First-principles data

1. YMnAl4 (space group Pmma): r2SCAN ⟨V_Bader⟩(Y) 16.6 Å³, ⟨V_Bader⟩(Mn) 29.1 Å³, ⟨V_Bader⟩(Al) 15.1 Å³
2. KGdTa2O7 (space group P4/mmm): r2SCAN ⟨V_Bader⟩(K) 23.0 Å³, ⟨V_Bader⟩(Gd) 14.4 Å³, ⟨V_Bader⟩(Ta) 9.4 Å³, ⟨V_Bader⟩(O) 15.2 Å³
3. Y₂Au₂In₃ (space group C2/m, monoclinic): r2SCAN ⟨V_Bader⟩(Y) 16.9 Å³, ⟨V_Bader⟩(Au) 28.1 Å³, ⟨V_Bader⟩(In) 24.2 Å³
4. Ta₃V₃Pt₂ (space group R32, rhombohedral): r2SCAN ⟨V_Bader⟩(Ta) 15.4 Å³, ⟨V_Bader⟩(V) 11.0 Å³, ⟨V_Bader⟩(Pt) 22.8 Å³
5. V₃W(PO₄)₆ (space group P1, triclinic): r2SCAN+U ⟨V_Bader⟩(V) 6.7 Å³, ⟨V_Bader⟩(W) 8.4 Å³, ⟨V_Bader⟩(P) 2.8 Å³, ⟨V_Bader⟩(O) 15.7 Å³
6. Sc₄PdGe₃ (space group Pmm2, orthorhombic): r2SCAN ⟨V_Bader⟩(Sc) 11.8 Å³, ⟨V_Bader⟩(Pd) 27.4 Å³, ⟨V_Bader⟩(Ge) 26.3 Å³
7. SrCu2In4 (space group Pnma): r2SCAN ⟨V_Bader⟩(Sr) 18.9 Å³, ⟨V_Bader⟩(Cu) 18.4 Å³, ⟨V_Bader⟩(In) 24.6 Å³
8. BaCo₃O₆ (space group C2/m, monoclinic): r2SCAN+U ⟨V_Bader⟩(Ba) 27.6 Å³, ⟨V_Bader⟩(Co) 7.0 Å³, ⟨V_Bader⟩(O) 12.7 Å³
9. Zr6RhPd (space group R-3): r2SCAN ⟨V_Bader⟩(Zr) 18.0 Å³, ⟨V_Bader⟩(Rh) 27.6 Å³, ⟨V_Bader⟩(Pd) 27.0 Å³
10. Ce₃AlCrS₇ (space group P6₃, hexagonal): r2SCAN ⟨V_Bader⟩(Ce) 20.2 Å³, ⟨V_Bader⟩(Al) 4.9 Å³, ⟨V_Bader⟩(Cr) 10.6 Å³, ⟨V_Bader⟩(S) 27.7 Å³
11. LaMg₂AgAu₄ (space group R-3m, rhombohedral): r2SCAN ⟨V_Bader⟩(La) 22.5 Å³, ⟨V_Bader⟩(Mg) 6.2 Å³, ⟨V_Bader⟩(Ag) 17.6 Å³, ⟨V_Bader⟩(Au) 28.5 Å³
12. Cs₂Li₂TiO₄ (space group P-1, triclinic): r2SCAN ⟨V_Bader⟩(Cs) 32.9 Å³, ⟨V_Bader⟩(Li) 3.1 Å³, ⟨V_Bader⟩(Ti) 8.3 Å³, ⟨V_Bader⟩(O) 18.3 Å³
13. NaCa₂YCl₈ (space group P2/m, monoclinic): r2SCAN+rVV10 ⟨V_Bader⟩(Na) 9.2 Å³, ⟨V_Bader⟩(Ca) 13.2 Å³, ⟨V_Bader⟩(Y) 14.0 Å³, ⟨V_Bader⟩(Cl) 34.1 Å³
14. CoNi₂Rh (space group I-4m2, tetragonal): r2SCAN ⟨V_Bader⟩(Co) 10.3 Å³, ⟨V_Bader⟩(Ni) 10.7 Å³, ⟨V_Bader⟩(Rh) 14.8 Å³
15. C10H4N4S2 (space group P21/c): r2SCAN+rVV10 ⟨V_Bader⟩(C) 9.3 Å³, ⟨V_Bader⟩(H) 6.6 Å³, ⟨V_Bader⟩(N) 16.0 Å³, ⟨V_Bader⟩(S) 20.4 Å³
16. V₂Ni₄Pt₃ (space group C2/m, monoclinic): r2SCAN ⟨V_Bader⟩(V) 9.0 Å³, ⟨V_Bader⟩(Ni) 11.0 Å³, ⟨V_Bader⟩(Pt) 17.1 Å³
17. KAsP₂S₆ (space group P2₁, monoclinic): r2SCAN+rVV10 ⟨V_Bader⟩(K) 20.8 Å³, ⟨V_Bader⟩(As) 18.7 Å³, ⟨V_Bader⟩(P) 10.9 Å³, ⟨V_Bader⟩(S) 30.2 Å³
18. Ca₂Ru₃B₅ (space group C2, monoclinic): r2SCAN ⟨V_Bader⟩(Ca) 13.7 Å³, ⟨V_Bader⟩(Ru) 19.1 Å³, ⟨V_Bader⟩(B) 10.6 Å³
19. CsSn₂VF₈ (space group P-1, triclinic): r2SCAN+U ⟨V_Bader⟩(Cs) 36.0 Å³, ⟨V_Bader⟩(Sn) 23.6 Å³, ⟨V_Bader⟩(V) 8.0 Å³, ⟨V_Bader⟩(F) 15.5 Å³
20. TaMo₁₀ (space group C2/m, monoclinic): r2SCAN ⟨V_Bader⟩(Ta) 14.8 Å³, ⟨V_Bader⟩(Mo) 15.9 Å³
21. VCrFe₂ (space group Cmm2, orthorhombic): r2SCAN ⟨V_Bader⟩(V) 10.9 Å³, ⟨V_Bader⟩(Cr) 12.0 Å³, ⟨V_Bader⟩(Fe) 12.1 Å³
22. Ti6FeRu (space group I4/mmm): r2SCAN ⟨V_Bader⟩(Ti) 14.0 Å³, ⟨V_Bader⟩(Fe) 17.5 Å³, ⟨V_Bader⟩(Ru) 22.3 Å³
23. C₈H₅NO₃ (space group P2₁/c, monoclinic): r2SCAN+rVV10 ⟨V_Bader⟩(C) 9.8 Å³, ⟨V_Bader⟩(H) 6.2 Å³, ⟨V_Bader⟩(O) 14.8 Å³, ⟨V_Bader⟩(N) 15.1 Å³
24. RbY(SeO₄)₂ (space group P-3, trigonal): r2SCAN ⟨V_Bader⟩(Rb) 27.8 Å³, ⟨V_Bader⟩(Y) 12.6 Å³, ⟨V_Bader⟩(Se) 8.5 Å³, ⟨V_Bader⟩(O) 18.6 Å³